DFT results

[HISS] Y3Cu4Si2 in C2/m, (110) surface, 7.6 Å film: density of states within about 0.2 eV of the Fermi level = 0.400 states/eV per atom
[BLYP] Zr4NbN4 in I4/m, (100) face, 14.1 Å thick film: density of states within about 0.2 eV of the Fermi level = 0.444 states/eV per atom
[r2SCAN] BaTiNiAs2, thin (100)-oriented layer, ~12 Å thick, outermost Ti replaced by Ta: density of states within about 0.2 eV of the Fermi level = 0.311 states/eV per atom, spin polarisation near the Fermi level = -0.27 %, largest spin moment on one atom = 0.548 μB
[r²SCAN+SOC] TaRh2Zn in I4/mmm: density of states within about 0.2 eV of the Fermi level = 0.299 states/eV per atom, mean Fermi velocity = 6.499 10⁵ m/s
[PBEsol] PuPt in Cmcm, (001) face, 4.2 Å thick film: density of states within about 0.2 eV of the Fermi level = 4.886 states/eV per atom, spin polarisation near the Fermi level = 90.61 %
[r2SCAN] Sr2BiF2 in I4/mmm, (101) face, 7.8 Å thick film: density of states within about 0.2 eV of the Fermi level = 0.257 states/eV per atom
[PBEsol] Ir3Co4 in R3m, (11-20) face, 6.6 Å thick film: density of states within about 0.2 eV of the Fermi level = 1.343 states/eV per atom, spin polarisation near the Fermi level = -22.17 %, largest spin moment on one atom = 1.893 μB
[LDA] Sr3InAlSi2 in Imm2, (010) face, 4.8 Å thick film: density of states within about 0.2 eV of the Fermi level = 0.662 states/eV per atom
[r²SCAN+SOC] HoCuAs2 in P4/nmm: density of states within about 0.2 eV of the Fermi level = 0.365 states/eV per atom, largest spin moment on one atom = 3.791 μB, largest orbital moment on one atom, in size = 1.035 μB
[MS-PBEl] Mg2IrAl3 in P6_3/mmc, (10-10) face, 4.5 Å thick film: density of states within about 0.2 eV of the Fermi level = 0.556 states/eV per atom
[HSE12s] Ca2ScO3, thin (001)-oriented layer, approx. thickness: 10 Å, orientation: {110} (parent cubic basis), substitution: Sr for outermost Ca: density of states within about 0.2 eV of the Fermi level = 0.205 states/eV per atom
[HSE06] ScMnRh2 in Fm-3m, (110) face, 6.5 Å thick film: density of states within about 0.2 eV of the Fermi level = 0.382 states/eV per atom, spin polarisation near the Fermi level = -15.47 %, largest spin moment on one atom = 4.426 μB
[r2SCAN] Hf5NbIn2 in I4/mmm, (100) face, 4.3 Å thick film: density of states within about 0.2 eV of the Fermi level = 1.036 states/eV per atom
[PBEsol] FeRh2Sn in I4/mmm, (100) surface, 6.1 Å film: density of states within about 0.2 eV of the Fermi level = 0.983 states/eV per atom, spin polarisation near the Fermi level = -51.17 %, largest spin moment on one atom = 3.202 μB
[HSE06] VCr5 in Cmmm, (010) surface, 18.0 Å film: density of states within about 0.2 eV of the Fermi level = 0.436 states/eV per atom
[PBEsol] Pd2TeSe6 in P-31m, (0001) face, 14.5 Å thick film: density of states within about 0.2 eV of the Fermi level = 0.443 states/eV per atom